Relaxed structures from a DFT study of Y on Os's site at the I2 stacking fault on (0001) in Os (P63/mmc)

They can include metastable forms and reference structures, such as a clean host or a free molecule. Learned potentials proposed many of the starting structures, and made any amorphous part.

A guest at one site (Os143Y), relaxed in r2SCAN:
144
Lattice="8.2144 -4.7426 0 0 9.4852 0 -1.3691 -0.7904 25.9871" pbc="T T T"
Os 6.846 -3.953 2.103
Os 2.737 -1.581 2.1
Os 5.476 -1.581 2.105
Os 1.368 0.79 2.12
Os 4.106 0.79 2.103
Os 6.844 0.79 2.108
Os 0 3.161 2.1
Os 2.737 3.161 2.103
Os 5.476 3.161 2.103
Os 1.368 5.533 2.105
Os 4.106 5.532 2.108
Os 0 7.905 2.103
Os 4.109 -2.373 4.26
Os 6.844 -2.371 4.268
Os -0.003 -0.001 4.261
Os 2.739 -0.002 4.262
Os 5.478 -0.002 4.259
Os 1.368 2.373 4.262
Os 4.107 2.371 4.268
Os 6.841 2.369 4.259
Os -0.001 4.745 4.26
Os 2.737 4.745 4.259
Os 5.472 4.74 4.259
Os 1.369 7.112 4.268
Os 6.838 -3.946 6.411
Os 2.735 -1.591 6.412
Os 5.484 -1.586 6.437
Os 1.369 0.791 6.431
Os 4.115 0.797 6.413
Os 6.846 0.791 6.429
Os -0.01 3.164 6.412
Os 2.748 3.165 6.413
Os 5.468 3.157 6.435
Os 1.368 5.543 6.437
Os 4.108 5.534 6.429
Os 0.002 7.895 6.411
Os -0.03 -0.017 8.51
Os 2.77 -0.017 8.513
Os 1.37 2.408 8.513
Os 4.11 -2.37 8.563
Os 6.873 -2.387 8.594
Os 5.478 -0.001 8.562
Os 4.081 2.356 8.592
Os 6.844 2.373 8.562
Os 0.002 4.745 8.563
Os 2.738 4.745 8.562
Os 5.477 4.741 8.562
Os 1.369 7.145 8.594
Os 5.475 -1.584 10.733
Os 6.84 0.788 10.73
Os 5.471 3.159 10.733
Os 1.366 5.534 10.733
Os 4.103 5.529 10.73
Os 6.721 -3.972 10.753
Os 2.813 -1.678 10.754
Y 1.364 0.787 10.833
Os 4.224 0.771 10.755
Os -0.047 3.276 10.754
Os 2.78 3.273 10.755
Os -0.079 7.807 10.753
Os 5.509 -3.141 13.015
Os 4.063 -0.765 12.975
Os 6.847 -0.819 13.011
Os 5.451 1.599 13.01
Os 1.369 3.901 12.975
Os 4.11 3.921 13.01
Os 6.895 3.981 12.977
Os 0.034 6.341 13.015
Os 2.714 6.34 13.011
Os 1.375 -0.882 13.105
Os -0.077 1.632 13.105
Os 2.82 1.628 13.101
Os 4.104 -2.371 15.175
Os 6.828 -2.362 15.189
Os -0.006 -0.003 15.185
Os 2.743 -0.003 15.185
Os 5.473 0.002 15.176
Os 1.369 2.377 15.185
Os 4.122 2.38 15.19
Os 6.848 2.373 15.174
Os -0.001 4.74 15.175
Os 2.738 4.739 15.176
Os 5.479 4.744 15.174
Os 1.369 7.094 15.189
Os 5.472 -3.163 17.317
Os 1.369 -0.79 17.324
Os 4.108 -0.791 17.309
Os 6.843 -0.786 17.316
Os 0 1.58 17.324
Os 2.738 1.581 17.326
Os 5.481 1.58 17.315
Os 1.369 3.953 17.309
Os 4.109 3.957 17.315
Os 6.846 3.953 17.309
Os -0.003 6.32 17.317
Os 2.741 6.319 17.316
Os 4.109 -2.37 19.485
Os 6.844 -2.37 19.475
Os -0.002 -0.001 19.484
Os 2.741 -0.001 19.481
Os 5.476 0 19.486
Os 1.37 2.374 19.481
Os 4.109 2.373 19.476
Os 6.846 2.373 19.483
Os 0.002 4.743 19.485
Os 2.738 4.742 19.486
Os 5.478 4.742 19.483
Os 1.369 7.113 19.475
Os 5.477 -3.161 21.638
Os 1.37 -0.79 21.635
Os 4.108 -0.79 21.633
Os 6.846 -0.79 21.635
Os 0.001 1.581 21.635
Os 2.739 1.581 21.638
Os 5.477 1.581 21.635
Os 1.37 3.953 21.633
Os 4.108 3.953 21.635
Os 6.847 3.953 21.634
Os 0.001 6.324 21.638
Os 2.738 6.324 21.635
Os 4.107 -2.371 23.788
Os 6.845 -2.371 23.783
Os 0.001 0 23.79
Os 2.739 0 23.785
Os 5.476 0 23.789
Os 1.37 2.372 23.785
Os 4.107 2.371 23.783
Os 6.845 2.371 23.786
Os 0 4.743 23.788
Os 2.738 4.742 23.789
Os 5.476 4.743 23.786
Os 1.369 7.114 23.783
Os 5.477 -3.162 25.945
Os 1.368 -0.79 25.939
Os 4.107 -0.79 25.941
Os 6.844 -0.79 25.942
Os 0 1.58 25.939
Os 2.737 1.58 25.947
Os 5.476 1.58 25.942
Os 1.369 3.952 25.941
Os 4.107 3.952 25.942
Os 6.846 3.953 25.936
Os 0 6.324 25.945
Os 2.738 6.322 25.942

A guest at one site (Os143Y), relaxed in r2SCAN:
144
Lattice="8.2144 -4.7426 0 0 9.4852 0 -1.3691 -0.7904 25.9871" pbc="T T T"
Os 6.843 -3.952 2.104
Os 2.736 -1.581 2.107
Os 5.474 -1.581 2.099
Os 1.37 0.791 2.103
Os 4.107 0.792 2.098
Os 6.845 0.789 2.097
Os -0.001 3.16 2.107
Os 2.739 3.161 2.098
Os 5.477 3.162 2.107
Os 1.368 5.531 2.099
Os 4.106 5.534 2.097
Os 0 7.902 2.104
Os 6.847 -2.357 4.244
Os 2.749 -0.009 4.245
Os 1.367 2.385 4.245
Os 6.832 2.365 4.245
Os 5.464 4.734 4.245
Os 1.382 7.109 4.244
Os 4.101 -2.369 4.266
Os -0.001 -0.001 4.275
Os 5.476 0 4.26
Os 4.111 2.374 4.265
Os -0.001 4.736 4.266
Os 2.738 4.743 4.26
Os 6.813 -3.933 6.364
Os 2.722 -1.571 6.439
Os 5.469 -1.578 6.421
Os 1.402 0.81 6.363
Os 4.112 0.796 6.421
Os 6.846 0.783 6.421
Os 0 3.143 6.439
Os 2.745 3.163 6.421
Os 5.495 3.172 6.441
Os 1.368 5.526 6.421
Os 4.102 5.537 6.421
Os 0 7.867 6.364
Os 4.106 -2.369 8.577
Os 6.815 -2.312 8.579
Os 2.806 -0.003 8.581
Os 5.478 0.001 8.584
Os 6.812 2.316 8.58
Os 1.4 2.431 8.581
Os 4.11 2.373 8.575
Os 0.002 4.74 8.577
Os 2.74 4.744 8.584
Os 5.412 4.741 8.58
Os 1.405 7.058 8.579
Y 0.001 0 8.669
Os 2.697 -1.566 10.725
Os -0.008 3.119 10.725
Os 5.507 3.179 10.725
Os 5.457 -1.599 10.758
Os 4.099 0.816 10.759
Os 6.867 0.78 10.76
Os 2.756 3.141 10.759
Os 1.344 5.525 10.758
Os 4.109 5.557 10.76
Os 6.742 -3.896 10.876
Os 1.468 0.848 10.876
Os -0.003 7.787 10.876
Os 5.464 -3.153 13.014
Os 1.357 -0.779 13.007
Os 4.128 -0.777 13.024
Os 6.832 -0.778 13.021
Os 0.004 1.564 13.007
Os 2.747 1.586 13.012
Os 5.483 1.563 13.021
Os 1.391 3.963 13.024
Os 4.095 3.967 13.021
Os 6.863 3.962 13.012
Os 0.001 6.309 13.014
Os 2.742 6.306 13.021
Os 4.098 -2.366 15.177
Os 6.842 -2.371 15.184
Os 0 0 15.179
Os 2.739 -0.001 15.182
Os 5.475 -0.001 15.169
Os 1.369 2.372 15.182
Os 4.114 2.375 15.179
Os 6.844 2.369 15.182
Os -0.001 4.732 15.177
Os 2.737 4.742 15.169
Os 5.474 4.743 15.182
Os 1.368 7.11 15.184
Os 5.475 -3.16 17.309
Os 1.369 -0.792 17.313
Os 4.108 -0.788 17.319
Os 6.843 -0.791 17.317
Os -0.001 1.582 17.313
Os 2.74 1.582 17.308
Os 5.477 1.579 17.315
Os 1.371 3.952 17.319
Os 4.106 3.953 17.315
Os 6.844 3.952 17.314
Os 0.001 6.322 17.309
Os 2.736 6.322 17.317
Os 4.107 -2.37 19.475
Os 6.846 -2.372 19.479
Os 0 0 19.473
Os 2.738 0.002 19.475
Os 5.477 0 19.471
Os 1.371 2.37 19.475
Os 4.11 2.373 19.478
Os 6.847 2.373 19.476
Os 0.001 4.742 19.475
Os 2.739 4.743 19.471
Os 5.478 4.743 19.476
Os 1.369 7.115 19.479
Os 5.477 -3.16 21.629
Os 1.37 -0.79 21.631
Os 4.108 -0.79 21.632
Os 6.845 -0.79 21.631
Os 0.001 1.582 21.631
Os 2.739 1.581 21.628
Os 5.477 1.581 21.631
Os 1.37 3.952 21.632
Os 4.107 3.953 21.631
Os 6.846 3.952 21.639
Os 0.001 6.323 21.629
Os 2.738 6.324 21.631
Os 4.107 -2.371 23.781
Os 6.845 -2.372 23.785
Os 0 0 23.777
Os 2.738 0.001 23.781
Os 5.476 0 23.778
Os 1.37 2.371 23.781
Os 4.108 2.372 23.785
Os 6.846 2.371 23.779
Os 0.001 4.742 23.781
Os 2.738 4.743 23.778
Os 5.477 4.743 23.779
Os 1.368 7.114 23.785
Os 5.477 -3.161 25.931
Os 1.368 -0.791 25.932
Os 4.107 -0.79 25.938
Os 6.845 -0.791 25.935
Os -0.001 1.58 25.932
Os 2.739 1.581 25.933
Os 5.476 1.582 25.932
Os 1.369 3.952 25.938
Os 4.108 3.951 25.932
Os 6.845 3.952 25.949
Os 0.001 6.324 25.931
Os 2.737 6.324 25.935

A guest at one site (Os143Y), relaxed in r2SCAN:
144
Lattice="8.2144 -4.7426 0 0 9.4852 0 -1.3691 -0.7904 25.9871" pbc="T T T"
Os 6.832 -3.942 2.084
Os 2.734 -1.598 2.084
Os 5.48 -1.584 2.102
Os 1.369 0.79 2.111
Os 4.12 0.801 2.084
Os 6.844 0.79 2.1
Os -0.017 3.166 2.084
Os 2.753 3.167 2.084
Os 5.472 3.159 2.101
Os 1.368 5.538 2.102
Os 4.106 5.532 2.1
Os 0.002 7.887 2.084
Os -0.045 -0.026 4.184
Os 2.781 -0.026 4.183
Os 1.368 2.421 4.183
Os 4.113 -2.369 4.256
Os 6.859 -2.38 4.276
Os 5.475 -0.007 4.255
Os 4.091 2.362 4.276
Os 6.837 2.375 4.256
Os 0.005 4.746 4.256
Os 2.731 4.746 4.255
Os 5.475 4.734 4.256
Os 1.369 7.13 4.276
Os 6.776 -3.95 6.445
Os 2.771 -1.643 6.446
Os 5.477 -1.582 6.446
Y 1.371 0.791 6.434
Os 4.177 0.793 6.445
Os 6.845 0.791 6.448
Os -0.037 3.222 6.446
Os 2.775 3.221 6.445
Os 5.476 3.161 6.448
Os 1.368 5.534 6.446
Os 4.107 5.533 6.448
Os -0.033 7.843 6.445
Os 4.116 -2.372 8.605
Os 6.863 -2.38 8.584
Os 5.482 -0.006 8.606
Os 4.092 2.363 8.585
Os 6.839 2.371 8.605
Os 5.473 4.737 8.605
Os 0.004 4.751 8.605
Os 2.736 4.75 8.606
Os 1.371 7.133 8.584
Os -0.036 -0.021 8.671
Os 2.776 -0.021 8.671
Os 1.37 2.414 8.671
Os 1.364 0.787 10.736
Os 6.826 -3.955 10.784
Os 2.744 -1.596 10.785
Os 5.473 -1.582 10.755
Os 4.123 0.786 10.784
Os 6.84 0.787 10.764
Os -0.01 3.174 10.785
Os 2.742 3.178 10.784
Os 5.473 3.16 10.758
Os 1.367 5.531 10.755
Os 4.102 5.53 10.764
Os -0.013 7.889 10.784
Os 5.485 -3.159 13.017
Os 1.373 -0.802 13.022
Os 4.105 -0.786 13.012
Os 6.853 -0.791 13.016
Os -0.008 1.59 13.022
Os 2.753 1.59 13.023
Os 5.474 1.584 13.015
Os 1.372 3.949 13.012
Os 4.108 3.949 13.015
Os 6.855 3.958 13.013
Os 0.007 6.33 13.017
Os 2.741 6.33 13.016
Os 4.106 -2.372 15.175
Os 6.843 -2.372 15.173
Os 0 0 15.173
Os 2.736 0 15.171
Os 5.476 -0.001 15.176
Os 1.368 2.37 15.171
Os 4.107 2.371 15.174
Os 6.845 2.37 15.174
Os -0.001 4.742 15.175
Os 2.737 4.743 15.176
Os 5.475 4.742 15.174
Os 1.368 7.112 15.173
Os 5.476 -3.163 17.309
Os 1.368 -0.79 17.308
Os 4.106 -0.791 17.306
Os 6.844 -0.79 17.308
Os 0 1.58 17.308
Os 2.736 1.58 17.309
Os 5.477 1.58 17.307
Os 1.368 3.951 17.306
Os 4.106 3.953 17.307
Os 6.846 3.952 17.306
Os -0.001 6.324 17.309
Os 2.738 6.322 17.308
Os 4.108 -2.37 19.471
Os 6.846 -2.371 19.47
Os 0 0 19.477
Os 2.739 0 19.47
Os 5.476 0 19.471
Os 1.37 2.372 19.47
Os 4.108 2.372 19.469
Os 6.846 2.372 19.471
Os 0.002 4.743 19.471
Os 2.738 4.742 19.471
Os 5.478 4.743 19.471
Os 1.37 7.114 19.47
Os 5.477 -3.161 21.626
Os 1.37 -0.79 21.624
Os 4.108 -0.791 21.625
Os 6.846 -0.789 21.624
Os 0 1.581 21.624
Os 2.739 1.581 21.627
Os 5.477 1.581 21.624
Os 1.369 3.953 21.625
Os 4.108 3.952 21.624
Os 6.847 3.953 21.624
Os 0.001 6.323 21.626
Os 2.739 6.323 21.624
Os 4.107 -2.371 23.773
Os 6.845 -2.372 23.771
Os 0.001 0.001 23.786
Os 2.738 0.001 23.771
Os 5.477 0 23.777
Os 1.37 2.37 23.771
Os 4.107 2.371 23.772
Os 6.847 2.372 23.772
Os 0 4.743 23.773
Os 2.738 4.743 23.777
Os 5.478 4.744 23.772
Os 1.368 7.113 23.771
Os 5.476 -3.162 25.934
Os 1.372 -0.792 25.934
Os 4.108 -0.792 25.93
Os 6.846 -0.788 25.93
Os 0 1.584 25.934
Os 2.738 1.581 25.934
Os 5.474 1.581 25.929
Os 1.368 3.954 25.93
Os 4.106 3.95 25.929
Os 6.843 3.951 25.934
Os 0 6.323 25.934
Os 2.741 6.323 25.93

A guest at one site (Os143Y), relaxed in r2SCAN:
144
Lattice="8.2144 -4.7426 0 0 9.4852 0 -1.3691 -0.7904 25.9871" pbc="T T T"
Os 6.776 -3.95 2.116
Os 2.769 -1.643 2.116
Os 5.475 -1.582 2.115
Y 1.37 0.791 2.121
Os 4.176 0.793 2.116
Os 6.844 0.79 2.115
Os -0.039 3.22 2.116
Os 2.774 3.22 2.116
Os 5.476 3.161 2.115
Os 1.368 5.532 2.115
Os 4.106 5.532 2.115
Os -0.033 7.843 2.116
Os 4.112 -2.37 4.296
Os 6.86 -2.38 4.273
Os 5.476 -0.007 4.297
Os 4.09 2.362 4.273
Os 6.838 2.374 4.297
Os 0.004 4.746 4.296
Os 2.732 4.746 4.297
Os 5.475 4.735 4.297
Os 1.369 7.132 4.273
Os -0.044 -0.026 4.37
Os 2.78 -0.026 4.37
Os 1.367 2.421 4.37
Os 1.369 0.79 6.45
Os 6.833 -3.941 6.476
Os 2.734 -1.597 6.478
Os 5.482 -1.585 6.456
Os 4.119 0.802 6.477
Os 6.846 0.79 6.46
Os -0.016 3.167 6.478
Os 2.754 3.166 6.477
Os 5.471 3.159 6.458
Os 1.368 5.54 6.456
Os 4.107 5.533 6.46
Os 0.004 7.888 6.476
Os 4.111 -2.372 8.602
Os 6.845 -2.371 8.6
Os -0.001 -0.001 8.598
Os 2.741 0 8.6
Os 5.479 -0.001 8.602
Os 1.37 2.374 8.6
Os 4.109 2.372 8.6
Os 6.844 2.371 8.602
Os 0.002 4.746 8.602
Os 2.738 4.745 8.602
Os 5.476 4.741 8.602
Os 1.37 7.114 8.6
Os 1.363 0.787 10.74
Os 6.844 -3.961 10.765
Os 2.739 -1.581 10.766
Os 5.468 -1.578 10.761
Os 4.106 0.782 10.764
Os 6.839 0.787 10.755
Os 0 3.163 10.766
Os 2.73 3.165 10.764
Os 5.477 3.162 10.764
Os 1.368 5.525 10.761
Os 4.101 5.529 10.755
Os -0.009 7.907 10.765
Os 5.486 -3.158 13.008
Os 1.378 -0.796 13.006
Os 4.108 -0.791 13
Os 6.853 -0.795 13.004
Os -0.001 1.591 13.006
Os 2.745 1.585 13.009
Os 5.475 1.589 13.003
Os 4.114 3.947 13.003
Os 1.369 3.953 13
Os 6.846 3.953 13
Os 0.009 6.33 13.008
Os 2.738 6.332 13.004
Os 4.107 -2.372 15.161
Os 6.845 -2.372 15.161
Os -0.001 0 15.166
Os 2.737 0.001 15.162
Os 5.475 -0.001 15.162
Os 1.369 2.37 15.162
Os 4.106 2.37 15.161
Os 6.845 2.37 15.161
Os -0.001 4.743 15.161
Os 2.737 4.742 15.162
Os 5.475 4.743 15.161
Os 1.368 7.114 15.161
Os 5.476 -3.162 17.299
Os 1.368 -0.79 17.295
Os 4.107 -0.791 17.295
Os 6.844 -0.789 17.297
Os 0 1.58 17.295
Os 2.737 1.58 17.3
Os 5.477 1.58 17.296
Os 1.369 3.952 17.295
Os 4.107 3.953 17.296
Os 6.846 3.953 17.293
Os -0.001 6.324 17.299
Os 2.738 6.322 17.297
Os 4.109 -2.371 19.456
Os 6.846 -2.372 19.454
Os 0.001 0.001 19.474
Os 2.738 0.002 19.455
Os 5.477 0.001 19.461
Os 1.371 2.371 19.455
Os 4.108 2.372 19.454
Os 6.848 2.373 19.455
Os 0.001 4.744 19.456
Os 2.739 4.743 19.461
Os 5.479 4.744 19.455
Os 1.369 7.115 19.454
Os 5.476 -3.161 21.619
Os 1.372 -0.792 21.617
Os 4.11 -0.791 21.612
Os 6.847 -0.788 21.613
Os 0.001 1.584 21.617
Os 2.74 1.582 21.619
Os 5.475 1.581 21.612
Os 1.37 3.955 21.612
Os 4.106 3.951 21.612
Os 6.844 3.952 21.618
Os 0.001 6.323 21.619
Os 2.741 6.323 21.613
Os 4.112 -2.374 23.775
Os 6.829 -2.366 23.753
Os 0.001 0 23.78
Os 2.751 0.011 23.754
Os 5.477 0 23.772
Os 1.385 2.377 23.754
Os 4.103 2.369 23.773
Os 6.849 2.355 23.754
Os 0 4.748 23.775
Os 2.738 4.743 23.772
Os 5.464 4.754 23.754
Os 1.365 7.098 23.753
Os 2.744 -3.16 25.927
Os 5.492 -3.171 25.949
Os 1.41 -0.815 25.855
Os 4.109 -0.796 25.926
Os 0 1.629 25.855
Os 2.722 1.571 25.949
Os 5.47 1.583 25.926
Os 4.106 3.945 25.926
Os 6.804 3.928 25.855
Os -1.365 3.956 25.927
Os 1.365 3.956 25.926
Os 0 6.342 25.949

A guest at one site (Os143Y), relaxed in r2SCAN:
144
Lattice="8.2144 -4.7426 0 0 9.4852 0 -1.3691 -0.7904 25.9871" pbc="T T T"
Os 2.722 -1.573 2.113
Os 5.469 -1.583 2.137
Os 4.108 0.798 2.137
Os 6.85 0.786 2.138
Os -0.001 3.144 2.113
Os 2.745 3.158 2.137
Os 5.492 3.171 2.112
Os 1.363 5.528 2.137
Os 4.105 5.539 2.138
Os 6.802 -3.927 2.207
Os 1.411 0.815 2.208
Os 0 7.854 2.207
Os 4.101 -2.369 4.288
Os 6.848 -2.355 4.31
Os -0.001 -0.001 4.279
Os 2.751 -0.012 4.309
Os 5.475 0 4.291
Os 1.365 2.388 4.309
Os 4.111 2.374 4.29
Os 6.828 2.365 4.309
Os -0.001 4.736 4.288
Os 2.737 4.742 4.291
Os 5.462 4.731 4.309
Os 1.385 7.108 4.31
Os 6.843 -3.95 6.459
Os 2.739 -1.581 6.456
Os 5.474 -1.579 6.461
Os 1.371 0.792 6.459
Os 4.11 0.792 6.462
Os 6.846 0.788 6.463
Os 0 3.162 6.456
Os 2.741 3.163 6.462
Os 5.476 3.162 6.456
Os 1.37 5.53 6.461
Os 4.106 5.534 6.463
Os 0 7.902 6.459
Os 4.107 -2.37 8.598
Os 6.847 -2.37 8.6
Os 0 0 8.585
Os 2.739 -0.001 8.599
Os 5.477 0 8.596
Os 1.369 2.372 8.599
Os 4.109 2.372 8.599
Os 6.845 2.373 8.599
Os 0.001 4.742 8.598
Os 2.739 4.743 8.596
Os 5.478 4.741 8.599
Os 1.371 7.115 8.6
Os 2.73 -1.584 10.749
Os -0.007 3.156 10.749
Os 5.47 3.158 10.75
Os 6.837 -3.948 10.754
Os 5.474 -1.586 10.752
Os 1.368 0.79 10.756
Os 4.102 0.792 10.752
Os 6.844 0.79 10.754
Os 2.736 3.156 10.752
Os 1.363 5.533 10.752
Os 4.106 5.532 10.754
Os 0 7.895 10.754
Os 5.477 -3.16 12.998
Os 1.37 -0.785 12.998
Os 4.114 -0.786 13.001
Os 6.846 -0.782 13
Os 0.005 1.579 12.998
Os 2.737 1.58 12.997
Os 5.482 1.579 12.999
Os 1.376 3.956 13.001
Os 4.108 3.958 12.999
Os 6.853 3.956 13.011
Os 0.002 6.323 12.998
Os 2.746 6.32 13
Os 4.105 -2.371 15.156
Os 6.844 -2.372 15.157
Os -0.002 -0.001 15.155
Os 2.737 -0.001 15.155
Os 5.475 -0.001 15.155
Os 1.368 2.371 15.155
Os 4.107 2.371 15.157
Os 6.844 2.371 15.154
Os -0.001 4.741 15.156
Os 2.737 4.742 15.155
Os 5.476 4.742 15.154
Os 1.368 7.113 15.157
Os 5.477 -3.161 17.286
Os 1.368 -0.792 17.287
Os 4.106 -0.791 17.292
Os 6.845 -0.791 17.289
Os -0.002 1.58 17.287
Os 2.738 1.581 17.288
Os 5.476 1.581 17.287
Os 1.368 3.951 17.292
Os 4.107 3.951 17.287
Os 6.845 3.952 17.303
Os 0 6.324 17.286
Os 2.737 6.324 17.289
Os 4.106 -2.371 19.453
Os 6.846 -2.372 19.459
Os 0.004 0.002 19.457
Os 2.74 0.003 19.452
Os 5.478 -0.001 19.453
Os 1.372 2.372 19.452
Os 4.109 2.372 19.459
Os 6.846 2.368 19.457
Os 0 4.741 19.453
Os 2.738 4.745 19.453
Os 5.474 4.745 19.457
Os 1.369 7.115 19.459
Os 5.48 -3.144 21.599
Os 1.383 -0.801 21.599
Os 4.108 -0.79 21.614
Os 6.846 -0.795 21.619
Os -0.002 1.598 21.599
Os 2.743 1.583 21.618
Os 5.461 1.575 21.599
Os 4.094 3.942 21.599
Os 1.37 3.953 21.614
Os 6.846 3.953 21.625
Os 0.017 6.318 21.599
Os 2.734 6.327 21.619
Os 0.041 0.023 23.696
Os 6.847 2.325 23.696
Os 5.437 4.767 23.696
Os 4.102 -2.372 23.765
Os 6.845 -2.389 23.787
Os 2.74 0.007 23.765
Os 5.481 -0.004 23.765
Os 1.376 2.37 23.765
Os 4.124 2.381 23.787
Os -0.003 4.738 23.765
Os 2.737 4.749 23.765
Os 1.353 7.123 23.787
Os 5.444 -3.099 25.947
Os 1.439 -0.793 25.947
Os 4.107 -0.79 25.947
Os 6.846 -0.79 25.947
Os 5.439 1.521 25.947
Os 0.032 1.643 25.947
Os 2.738 1.581 25.947
Os 4.037 3.95 25.947
Os 1.369 3.952 25.947
Os 0.038 6.264 25.947
Os 2.739 6.324 25.947
Y 6.843 3.951 25.952
